First-principles data

Calculations on an In atom (bonded to 5 O; 3.47 Å from the defect) at interstitial H (charge -1; as a hydroxyl; nearest metals Zn at 2.4 Å, Zn at 2.4 Å, Ga at 2.6 Å, In at 2.9 Å and In at 3.5 Å) in amorphous InGaZnO4 of low density (5.24 g/cm³) with r2SCAN (remark: not checked against measurements; a learned potential made the glass; it may ionize in a larger cell; metals trap two of the electrons, and in HSE06 such forms are almost never as stable as charge +1; without the cell's charged background, about 0.2 eV higher per unit of positive charge; with the core hole its sign may differ) yield an initial-state In 1s core-level binding energy shift relative to the In average in the defect-free film of 0.03 eV and an In 1s binding energy shift in the initial-state approximation, relative to the same atom without the defect of -0.18 eV.